Simulation summary

Calculations on a neutral Al antisite on the P site (next to 4 Al) in monoclinic ordered In0.4Al0.6P0.4As0.6 (space group Cm, #8) (30-atom supercell) with DD-RSH-CAM (remark: doubtful) yield a calculated max. energy gap near EF of 0.302 eV and a total spin moment ms of the cell of 2 μB.
With r²SCAN, we obtain for a (1 0 0)-oriented monoclinic Cu5Ge surface (space group C2/m, #12) (thickness t = 3.8 Å) a mean nearest-neighbor separation of 2.426 Å, a height difference between the highest and lowest nuclei in the film of 2.370 Å and a separation of the closest pair of atoms of 2.370 Å.
With GGA-PBEsol, we obtain for triclinic Zr5N2 (space group P-1, #2) an electronic density of states near the Fermi level (within about 0.4 eV) of 0.711 states/eV per atom.
With r²SCAN, we obtain for trigonal praseodymium oxysulfide (Pr2O2S) (space group P-3m1, #164) a maximum local spin moment of 1.847 μB.
Calculations on orthorhombic UTcC2 (space group Pnma, #62) with MACE-MPA-0 (machine-learned potential) yield a formation energy from the elements of -0.2 eV/atom.
Calculations on a neutral P vacancy defect (next to 3 Al and 1 Ga) in tetragonal ordered Ga0.125Al0.875P (space group P-42m, #111) (64-atom supercell, referenced to the pure elements) with HSE06 yield an E_form of 4.6 eV.
Calculations on a neutral S vacancy defect (next to 2 La and 4 Tl) in triclinic LaTl5S4 (space group P-1, #2) (30-atom supercell, referenced to the pure elements) with r2SCAN+rVV10 yield an E_form of 3.4 eV.
Calculations on monoclinic ordered In0.1Ga0.1Al0.8As0.8Sb0.2 (space group Pm, #6) with HSE06 yield a density ρ of 4.197 g/cm3, a mean nearest-neighbor separation of 2.484 Å, a unit-cell edge length a of 7.124 Å, a b of 4.110 Å, a c-axis lattice parameter of 16.97 Å and an interaxial angle β in the conventional cell of 98.08 degrees.
Calculations on NiO2F (space group C2221) with PBEsol+DMFT yield a maximum PM-phase persistent d-shell moment of 1.088 μB and a maximum instantaneous local moment of a d shell of 1.561 μB.
Calculations on a substitutional Y impurity at the Sr site in tetragonal SrAuIn2Ge (space group I4mm, #107) (1 out of 5) with GGA-PBEsol yield a unit-cell edge length a of 4.488 Å, a c-axis lattice parameter of 11.77 Å, an average of the 16 shortest interatomic distances from the doping site of 3.530 Å and a volume change per atom of -1.570 %.
With r²SCAN, we obtain for a substitutional Al impurity at the Pb site (site 2 of 2) in rhombohedral Pb2TiSnO6 (space group R3, #146) (1 out of 8) (remark: doubtful: a label or description may not fit the structure that was computed) a substitutional energy of -1.8 eV.
With GGA-PBEsol, we obtain for tetragonal AgCuGa4 (space group P4/mmm, #123) an atomic volume of 17 A^3/atom.